Simulation summary

Within DFT (r2SCAN), Ba$_{10}$O$_{20}$Ru$_4$Ti (No. 42) is found to have a first moment of the normalized phonon density of states of 261 cm^-1, a Debye temperature θ$_D$ from the average phonon frequency of 501 K, a maximum phonon gap of 0 cm^-1, a zero-point vibrational energy of 48.6 meV atom⁻¹ and a specific heat capacity at constant volume c$_V$ (T = 298 K) of 0.348 J/(g K). Au$_2$F$_8$Pt (No. 2) was studied in r2SCAN+rVV10, where its first moment of the normalized phonon density of states equals 277 cm^-1, its Debye temperature θ$_D$ from the average phonon frequency equals 532 K, its maximum phonon gap equals 69 cm^-1, its zero-point vibrational energy equals 51.6 meV atom⁻¹ and its specific heat capacity at constant volume c$_V$ (T = 298 K) equals 0.308 J/(g K). AgBi$_2$O$_6$Ru (No. 146) was studied in DFT (r2SCAN), where its mean vibrational wavenumber of the Ag sublattice equals 91 cm^-1, its mean vibrational wavenumber of the Bi sublattice equals 91 cm^-1, its mean vibrational wavenumber of the Ru sublattice equals 249 cm^-1 and its mean vibrational wavenumber of the O sublattice equals 369 cm^-1. HgMoO4 (C2/c) was studied in DFT (r2SCAN), where its mean vibrational wavenumber of the Hg sublattice equals 96 cm^-1, its mean vibrational wavenumber of the Mo sublattice equals 271 cm^-1 and its mean vibrational wavenumber of the O sublattice equals 438 cm^-1. Within DFT (r2SCAN), TeSO4 (Cc) is found to have a mean vibrational wavenumber of the Te sublattice of 170 cm^-1, a mean vibrational wavenumber of the S sublattice of 472 cm^-1 and a mean vibrational wavenumber of the O sublattice of 423 cm^-1. Within DFT (r2SCAN), O$_4$Sc$_2$Sr (No. 227) is found to have a mean vibrational wavenumber of the Sr sublattice of 160 cm^-1, a mean vibrational wavenumber of the Sc sublattice of 269 cm^-1 and a mean vibrational wavenumber of the O sublattice of 401 cm^-1. Within r2SCAN+U, La$_2$MgO$_6$V (No. 14) is found to have a mean vibrational wavenumber of the La sublattice of 126 cm^-1, a mean vibrational wavenumber of the Mg sublattice of 357 cm^-1, a mean vibrational wavenumber of the V sublattice of 322 cm^-1 and a mean vibrational wavenumber of the O sublattice of 396 cm^-1. Within r2SCAN+rVV10, Cs2SnI6 (Fm-3m) is found to have a first moment of the normalized phonon density of states of 69 cm^-1, a Debye temperature θ$_D$ from the average phonon frequency of 133 K, a maximum phonon gap of 26 cm^-1, a zero-point vibrational energy of 12.9 meV atom⁻¹ and a specific heat capacity at constant volume c$_V$ (T = 298 K) of 0.193 J/(g K). GaLa$_2$MnO$_6$ (No. 14) was studied in r2SCAN+U, where its mean vibrational wavenumber of the La sublattice equals 130 cm^-1, its mean vibrational wavenumber of the Mn sublattice equals 291 cm^-1, its mean vibrational wavenumber of the Ga sublattice equals 234 cm^-1 and its mean vibrational wavenumber of the O sublattice equals 388 cm^-1. Within r2SCAN+rVV10, Ag$_3$Hg$_2$In$_3$Te$_8$ (No. 81) is found to have a first moment of the normalized phonon density of states of 98 cm^-1, a Debye temperature θ$_D$ from the average phonon frequency of 188 K, a maximum phonon gap of 16 cm^-1, a zero-point vibrational energy of 18.2 meV atom⁻¹ and a specific heat capacity at constant volume c$_V$ (T = 298 K) of 0.186 J/(g K). Within DFT (r2SCAN), CaO$_4$Se (No. 64) is found to have a mean vibrational wavenumber of the Ca sublattice of 207 cm^-1, a mean vibrational wavenumber of the Se sublattice of 342 cm^-1 and a mean vibrational wavenumber of the O sublattice of 446 cm^-1. Within DFT (r2SCAN), kagome FeSn (No. 191) is found to have a mean vibrational wavenumber of the Fe sublattice of 195 cm^-1 and a mean vibrational wavenumber of the Sn sublattice of 123 cm^-1. K$_3$O$_9$U$_2$Zr (No. 156) was studied in r2SCAN+U, where its mean vibrational wavenumber of the K sublattice equals 131 cm^-1, its mean vibrational wavenumber of the U sublattice equals 169 cm^-1, its mean vibrational wavenumber of the Zr sublattice equals 218 cm^-1 and its mean vibrational wavenumber of the O sublattice equals 332 cm^-1. Within DFT (r2SCAN), D022 VNi3 (I4/mmm) is found to have a mean vibrational wavenumber of the V sublattice of 225 cm^-1 and a mean vibrational wavenumber of the Ni sublattice of 208 cm^-1. Within r2SCAN+rVV10, C8H16N2O8S2 (P-1) is found to have a mean vibrational wavenumber of the C sublattice of 901 cm^-1, a mean vibrational wavenumber of the H sublattice of 1648 cm^-1, a mean vibrational wavenumber of the O sublattice of 497 cm^-1, a mean vibrational wavenumber of the N sublattice of 741 cm^-1 and a mean vibrational wavenumber of the S sublattice of 220 cm^-1. CaO$_{11}$Ti$_5$ (No. 62) was studied in DFT (r2SCAN), where its mean vibrational wavenumber of the Ca sublattice equals 195 cm^-1, its mean vibrational wavenumber of the Ti sublattice equals 320 cm^-1 and its mean vibrational wavenumber of the O sublattice equals 429 cm^-1. Within r2SCAN+rVV10, Bi$_2$Pb$_2$Te$_5$ (No. 164) is found to have a mean vibrational wavenumber of the Pb sublattice of 67 cm^-1, a mean vibrational wavenumber of the Bi sublattice of 66 cm^-1 and a mean vibrational wavenumber of the Te sublattice of 89 cm^-1. NaMnVO4 (Pnma) was studied in r2SCAN+U, where its mean vibrational wavenumber of the Na sublattice equals 186 cm^-1, its mean vibrational wavenumber of the Mn sublattice equals 172 cm^-1, its mean vibrational wavenumber of the V sublattice equals 418 cm^-1 and its mean vibrational wavenumber of the O sublattice equals 415 cm^-1. Hg2GeSe4 (I-4) was studied in r2SCAN+rVV10, where its mean vibrational wavenumber of the Hg sublattice equals 59 cm^-1, its mean vibrational wavenumber of the Ge sublattice equals 198 cm^-1 and its mean vibrational wavenumber of the Se sublattice equals 145 cm^-1. N$_2$Sr$_3$ (No. 148) was studied in DFT (r2SCAN), where its first moment of the normalized phonon density of states equals 198 cm^-1, its Debye temperature θ$_D$ from the average phonon frequency equals 380 K, its maximum phonon gap equals 22 cm^-1, its zero-point vibrational energy equals 36.8 meV atom⁻¹ and its specific heat capacity at constant volume c$_V$ (T = 298 K) equals 0.391 J/(g K). Ba2YOsO6 (Fm-3m) was studied in DFT (r2SCAN), where its mean vibrational wavenumber of the Ba sublattice equals 95 cm^-1, its mean vibrational wavenumber of the Y sublattice equals 211 cm^-1, its mean vibrational wavenumber of the Os sublattice equals 200 cm^-1 and its mean vibrational wavenumber of the O sublattice equals 390 cm^-1. HgC$_4$N$_2$H$_4$Cl$_2$ (No. 12) was studied in r2SCAN+rVV10, where its mean vibrational wavenumber of the Hg sublattice equals 69 cm^-1, its mean vibrational wavenumber of the C sublattice equals 849 cm^-1, its mean vibrational wavenumber of the N sublattice equals 708 cm^-1, its mean vibrational wavenumber of the H sublattice equals 1674 cm^-1 and its mean vibrational wavenumber of the Cl sublattice equals 140 cm^-1. Within DFT (r2SCAN), O$_6$ScTeY (No. 163) is found to have a mean vibrational wavenumber of the Y sublattice of 168 cm^-1, a mean vibrational wavenumber of the Sc sublattice of 291 cm^-1, a mean vibrational wavenumber of the Te sublattice of 259 cm^-1 and a mean vibrational wavenumber of the O sublattice of 452 cm^-1. hexagonal elpasolite Cs$_2$F$_6$GaNa was studied in DFT (r2SCAN), where its mean vibrational wavenumber of the Cs sublattice equals 69 cm^-1, its mean vibrational wavenumber of the Na sublattice equals 207 cm^-1, its mean vibrational wavenumber of the Ga sublattice equals 255 cm^-1 and its mean vibrational wavenumber of the F sublattice equals 268 cm^-1. Within DFT (r2SCAN), NaGaH4 (Cmcm) is found to have a mean vibrational wavenumber of the Na sublattice of 126 cm^-1, a mean vibrational wavenumber of the Ga sublattice of 125 cm^-1 and a mean vibrational wavenumber of the H sublattice of 1014 cm^-1. TlInS2-III (P63/mmc) was studied in DFT (r2SCAN), where its mean vibrational wavenumber of the Tl sublattice equals 42 cm^-1, its mean vibrational wavenumber of the In sublattice equals 114 cm^-1 and its mean vibrational wavenumber of the S sublattice equals 205 cm^-1. B$_6$O$_{12}$SeZn$_4$ (No. 217) was studied in DFT (r2SCAN), where its mean vibrational wavenumber of the Zn sublattice equals 193 cm^-1, its mean vibrational wavenumber of the B sublattice equals 829 cm^-1, its mean vibrational wavenumber of the O sublattice equals 588 cm^-1 and its mean vibrational wavenumber of the Se sublattice equals 183 cm^-1. Within r2SCAN+rVV10, In$_3$Se$_4$Y (No. 166) is found to have a mean vibrational wavenumber of the Y sublattice of 143 cm^-1, a mean vibrational wavenumber of the In sublattice of 70 cm^-1 and a mean vibrational wavenumber of the Se sublattice of 119 cm^-1. AlCCe$_3$ (No. 221) was studied in DFT (r2SCAN), where its mean vibrational wavenumber of the Ce sublattice equals 91 cm^-1, its mean vibrational wavenumber of the Al sublattice equals 166 cm^-1 and its mean vibrational wavenumber of the C sublattice equals 305 cm^-1. Within DFT (r2SCAN), Fe3ZnC (R-3m) is found to have a mean vibrational wavenumber of the Fe sublattice of 216 cm^-1, a mean vibrational wavenumber of the Zn sublattice of 148 cm^-1 and a mean vibrational wavenumber of the C sublattice of 657 cm^-1. Within r2SCAN+U+rVV10, K2Ni(CO3)2·4H2O (P21/c) is found to have a mean vibrational wavenumber of the K sublattice of 131 cm^-1, a mean vibrational wavenumber of the Ni sublattice of 216 cm^-1, a mean vibrational wavenumber of the H sublattice of 1686 cm^-1, a mean vibrational wavenumber of the C sublattice of 1000 cm^-1 and a mean vibrational wavenumber of the O sublattice of 469 cm^-1. Cu3Nb2O8 (P-1) was studied in DFT (r2SCAN), where its mean vibrational wavenumber of the Cu sublattice equals 202 cm^-1, its mean vibrational wavenumber of the Nb sublattice equals 250 cm^-1 and its mean vibrational wavenumber of the O sublattice equals 436 cm^-1.